DFT results

DFT-PBEsol gives a Bi substitutional on Ca (Bi_Ca) in CaMgSc4O8 (R3m) (1 in 4) a computed largest energy gap near the Fermi level of 2.802 eV and a computed HOMO-LUMO energy gap ΔEHL of 0.000 eV. DD-r2SCANH predicts that V substituting for In in InGaZnO4 (R3m) (1 in 4) (remark: doubtful) has a computed largest energy gap near the Fermi level of 3.570 eV. Measurements on undoped InGaZnO4 (R-3m) find a band gap of 3.5 eV (single crystal). DFT-r2SCAN predicts that an In substitutional on Tl (In_Tl) in TlGaO2 (Ima2) (1 in 8) has a computed largest energy gap near the Fermi level of 2.051 eV and a computed HOMO-LUMO energy gap ΔEHL of 2.051 eV. DD-r2SCANH predicts that a Gd substitutional on Sc (Gd_Sc) in thortveitite (Sc2Si2O7) (1 in 8) has a computed largest energy gap near the Fermi level of 8.165 eV, a computed HOMO-LUMO energy gap ΔEHL of 8.165 eV, a net spin magnetisation per cell of 7 μB and a largest local spin magnetic moment μ_spin of 6.944 μB. HSE06@PBE predicts that a neutral O vacancy in β-cristobalite SiO2 (I-42d) (24-atom cell) has a computed largest energy gap near the Fermi level of 6.877 eV and a computed HOMO-LUMO energy gap ΔEHL of 6.877 eV. Experimentally, undoped SiO2 (quartz, P3121) has a band gap of 9.0 eV (approximate). DFT-HSE06 gives HfTi2GeO8 (Pm) a computed largest energy gap near the Fermi level of 4.558 eV and a computed HOMO-LUMO energy gap ΔEHL of 4.558 eV. RS-DDH predicts that a neutral Y antisite on the Ga site (Y_Ga) in YGaI4 (C2/m) (36-atom cell) (remark: doubtful: the k-mesh, or the interpolation on it, may be too coarse) has a computed largest energy gap near the Fermi level of 1.526 eV. DFT-HSE06 gives In2Ga5As2Sb5 (Imm2) a computed largest energy gap near the Fermi level of 0.232 eV and a computed HOMO-LUMO energy gap ΔEHL of 0.232 eV.